KLiUSe3 in #11
functional: r2SCAN+rVV10
n(K 3p) per atom summed over filled states: 6.0
occupied K 3p band centre relative to E_F: -14.35 eV
n(U 6d) per atom summed over filled states: 2.4
n(U 5f) per atom summed over filled states: 2.9
occupied U 5f band centre relative to E_F: -1.17 eV
n(Se 4p) per atom summed over filled states: 4.7

C14H18Br2I2N2 in #2
functional: r2SCAN+rVV10
n(I 5p) per atom summed over filled states: 4.7
VBM-referenced center of mass of the occupied I 5p partial DOS: -1.40 eV
n(Br 4p) per atom summed over filled states: 5.4
VBM-referenced center of mass of the occupied Br 4p partial DOS: -1.17 eV

Ti3NiPd3As4 in #6
functional: r²SCAN
n(As 4s) per atom summed over filled states: 1.6
occupied As 4s band centre relative to E_F: -12.16 eV
n(As 4p) per atom summed over filled states: 3.8
occupied As 4p band centre relative to E_F: -4.27 eV

Cs2PbBi in #57
functional: r2SCAN+rVV10
n(Bi 6s) per atom summed over filled states: 1.8
occupied Bi 6s band centre relative to E_F: -10.72 eV
n(Bi 6p) per atom summed over filled states: 4.0
occupied Bi 6p band centre relative to E_F: -1.92 eV

LuPt2Si2 in #139
functional: r²SCAN
n(Si 3p) per atom summed over filled states: 3.0
occupied Si 3p band centre relative to E_F: -4.68 eV

Ti3Al in P63/mmc
functional: r²SCAN
n(Ti 3d) per atom summed over filled states: 2.9
occupied Ti 3d band centre relative to E_F: -1.16 eV
n(Al 3p) per atom summed over filled states: 2.6
occupied Al 3p band centre relative to E_F: -2.34 eV

FePtCl6·6H2O in P-1
functional: r2SCAN+U+rVV10
n(Fe 3d) per atom summed over filled states: 6.2
VBM-referenced center of mass of the occupied Fe 3d partial DOS: -3.17 eV
n(Pt 5d) per atom summed over filled states: 8.0
VBM-referenced center of mass of the occupied Pt 5d partial DOS: -4.98 eV
n(O 2p) per atom summed over filled states: 5.0
VBM-referenced center of mass of the occupied O 2p partial DOS: -6.00 eV

Pd4Pt2Ga in #1
functional: r²SCAN
n(Ga 4p) per atom summed over filled states: 2.0
occupied Ga 4p band centre relative to E_F: -4.11 eV

Sr3Ag2Bi4 in #12
functional: r2SCAN+rVV10
n(Ag 4d) per atom summed over filled states: 9.9
occupied Ag 4d band centre relative to E_F: -5.20 eV
n(Bi 6s) per atom summed over filled states: 1.9
occupied Bi 6s band centre relative to E_F: -11.13 eV
n(Bi 6p) per atom summed over filled states: 4.2
occupied Bi 6p band centre relative to E_F: -2.51 eV

MgNi2O4 in Pbcm
functional: r2SCAN+U
n(Ni 3d) per atom summed over filled states: 8.1
occupied Ni 3d band centre relative to E_F: -3.77 eV
n(O 2p) per atom summed over filled states: 5.1
occupied O 2p band centre relative to E_F: -3.46 eV

BaTiNb2O8 in #12
functional: r²SCAN
n(Ba 5p) per atom summed over filled states: 6.0
VBM-referenced center of mass of the occupied Ba 5p partial DOS: -10.12 eV
n(Ti 3d) per atom summed over filled states: 1.9
VBM-referenced center of mass of the occupied Ti 3d partial DOS: -3.07 eV
n(Nb 4d) per atom summed over filled states: 2.7
VBM-referenced center of mass of the occupied Nb 4d partial DOS: -2.84 eV

Yb2O2(CN2) in #164
functional: r²SCAN
n(Yb 5d) per atom summed over filled states: 1.2
VBM-referenced center of mass of the occupied Yb 5d partial DOS: -3.57 eV
n(Yb 4f) per atom summed over filled states: 13
VBM-referenced center of mass of the occupied Yb 4f partial DOS: -1.78 eV
n(C 2p) per atom summed over filled states: 1.9
VBM-referenced center of mass of the occupied C 2p partial DOS: -5.03 eV

LiTl(IO3)4 in #2
functional: r2SCAN+rVV10
n(Tl 6s) per atom summed over filled states: 0.7
VBM-referenced center of mass of the occupied Tl 6s partial DOS: -5.78 eV
n(Tl 6p) per atom summed over filled states: 0.7
VBM-referenced center of mass of the occupied Tl 6p partial DOS: -3.87 eV
n(I 5p) per atom summed over filled states: 2.2
VBM-referenced center of mass of the occupied I 5p partial DOS: -5.00 eV

Au4ZnIn in #74
functional: r²SCAN
n(In 5p) per atom summed over filled states: 2.3
occupied In 5p band centre relative to E_F: -4.18 eV

Sr2RhSn8 in #123
functional: r²SCAN
n(Rh 4d) per atom summed over filled states: 8.5
occupied Rh 4d band centre relative to E_F: -2.77 eV
n(Sn 5s) per atom summed over filled states: 1.6
occupied Sn 5s band centre relative to E_F: -7.03 eV
n(Sn 5p) per atom summed over filled states: 2.6
occupied Sn 5p band centre relative to E_F: -2.89 eV

SrAg2GaAl in #129
functional: r²SCAN
n(Al 3p) per atom summed over filled states: 2.7
occupied Al 3p band centre relative to E_F: -2.23 eV

La4SbAsTe2 in #10
functional: r2SCAN+rVV10
n(La 5d) per atom summed over filled states: 2.1
n(La 4f) per atom summed over filled states: 0.2
occupied La 4f band centre relative to E_F: -2.12 eV
n(Sb 5s) per atom summed over filled states: 1.4
occupied Sb 5s band centre relative to E_F: -9.29 eV
n(Sb 5p) per atom summed over filled states: 3.7

Cs2HfSeS2 in #63
functional: r2SCAN+rVV10
n(Cs 5p) per atom summed over filled states: 6.0
VBM-referenced center of mass of the occupied Cs 5p partial DOS: -7.89 eV
n(Hf 5d) per atom summed over filled states: 2.7
n(Se 4p) per atom summed over filled states: 4.9
VBM-referenced center of mass of the occupied Se 4p partial DOS: -1.00 eV
n(S 3p) per atom summed over filled states: 4.9

IrSiS in #4
functional: r²SCAN
n(Ir 5d) per atom summed over filled states: 7.9
VBM-referenced center of mass of the occupied Ir 5d partial DOS: -3.14 eV
n(Si 3p) per atom summed over filled states: 2.5
VBM-referenced center of mass of the occupied Si 3p partial DOS: -3.59 eV
n(S 3p) per atom summed over filled states: 4.4
VBM-referenced center of mass of the occupied S 3p partial DOS: -4.65 eV

ordered Sr1.75Ca0.25CoFeO6 in #160
functional: r2SCAN+U
n(Co 3d) per atom summed over filled states: 6.7
occupied Co 3d band centre relative to E_F: -5.23 eV
n(Fe 3d) per atom summed over filled states: 5.6
occupied Fe 3d band centre relative to E_F: -6.02 eV
n(O 2p) per atom summed over filled states: 5.1
occupied O 2p band centre relative to E_F: -2.60 eV

CsTl2CaCl5 in #71
functional: r2SCAN+rVV10
n(Cs 5p) per atom summed over filled states: 6.0
VBM-referenced center of mass of the occupied Cs 5p partial DOS: -6.79 eV
n(Tl 6s) per atom summed over filled states: 2.0
VBM-referenced center of mass of the occupied Tl 6s partial DOS: -3.00 eV
n(Tl 6p) per atom summed over filled states: 0.7
n(Cl 3p) per atom summed over filled states: 5.6

Sc3Mg12Zr in #123
functional: r²SCAN
n(Sc 3d) per atom summed over filled states: 2.2
occupied Sc 3d band centre relative to E_F: -0.82 eV
n(Zr 4d) per atom summed over filled states: 3.9
occupied Zr 4d band centre relative to E_F: -0.99 eV

AgSeO4 in #15
functional: r²SCAN
n(Ag 4d) per atom summed over filled states: 9.4
VBM-referenced center of mass of the occupied Ag 4d partial DOS: -3.09 eV
n(Se 4p) per atom summed over filled states: 1.4
VBM-referenced center of mass of the occupied Se 4p partial DOS: -6.36 eV
n(O 2p) per atom summed over filled states: 4.8
VBM-referenced center of mass of the occupied O 2p partial DOS: -3.40 eV

Cs3Bi3PaSe8 in #166
functional: r2SCAN+rVV10
n(Pa 5f) per atom summed over filled states: 1.8
VBM-referenced center of mass of the occupied Pa 5f partial DOS: -0.99 eV
n(Se 4p) per atom summed over filled states: 4.7
VBM-referenced center of mass of the occupied Se 4p partial DOS: -3.03 eV

ZrTaCo2 in #38
functional: r²SCAN
n(Zr 4d) per atom summed over filled states: 3.2
occupied Zr 4d band centre relative to E_F: -2.35 eV
n(Ta 5d) per atom summed over filled states: 4.0
occupied Ta 5d band centre relative to E_F: -2.42 eV
n(Co 3d) per atom summed over filled states: 7.9
occupied Co 3d band centre relative to E_F: -2.03 eV

La2CuTiSe5 in #36
functional: r²SCAN
n(La 5d) per atom summed over filled states: 1.8
n(La 4f) per atom summed over filled states: 0.2
VBM-referenced center of mass of the occupied La 4f partial DOS: -2.20 eV
n(Cu 3d) per atom summed over filled states: 9.7
VBM-referenced center of mass of the occupied Cu 3d partial DOS: -2.43 eV
n(Ti 3d) per atom summed over filled states: 2.7

La3Al4Sn2 in #12
functional: r²SCAN
n(La 5d) per atom summed over filled states: 2.2
occupied La 5d band centre relative to E_F: -1.74 eV
n(La 4f) per atom summed over filled states: 0.1
occupied La 4f band centre relative to E_F: -1.61 eV
n(Al 3p) per atom summed over filled states: 2.2
occupied Al 3p band centre relative to E_F: -2.50 eV

Dy3CuSiSe7 in #173
functional: r²SCAN
n(Dy 5d) per atom summed over filled states: 1.8
n(Cu 3d) per atom summed over filled states: 9.7
VBM-referenced center of mass of the occupied Cu 3d partial DOS: -1.81 eV
n(Si 3p) per atom summed over filled states: 2.3
n(Se 4p) per atom summed over filled states: 4.6
VBM-referenced center of mass of the occupied Se 4p partial DOS: -2.68 eV

Cs2SrYbAs2 in #115
functional: r2SCAN+rVV10
n(Cs 5p) per atom summed over filled states: 5.9
VBM-referenced center of mass of the occupied Cs 5p partial DOS: -10.90 eV
n(Yb 5d) per atom summed over filled states: 1.5
n(Yb 4f) per atom summed over filled states: 13.9
VBM-referenced center of mass of the occupied Yb 4f partial DOS: -0.04 eV
n(As 4s) per atom summed over filled states: 1.6

ordered HfNi2Ga0.5Al0.5 in #164
functional: r²SCAN
n(Ga 4p) per atom summed over filled states: 2.6
occupied Ga 4p band centre relative to E_F: -3.24 eV
n(Al 3p) per atom summed over filled states: 2.5
occupied Al 3p band centre relative to E_F: -3.09 eV

LaAu3Sc4O12 in #204
functional: r²SCAN
n(Sc 3d) per atom summed over filled states: 1.2
VBM-referenced center of mass of the occupied Sc 3d partial DOS: -2.80 eV
n(O 2p) per atom summed over filled states: 4.9
VBM-referenced center of mass of the occupied O 2p partial DOS: -2.38 eV

NiCu4Zn in #12
functional: r²SCAN
n(Ni 3d) per atom summed over filled states: 9.0
occupied Ni 3d band centre relative to E_F: -1.44 eV
n(Cu 3d) per atom summed over filled states: 9.8
occupied Cu 3d band centre relative to E_F: -3.15 eV
n(Zn 3d) per atom summed over filled states: 10
occupied Zn 3d band centre relative to E_F: -7.68 eV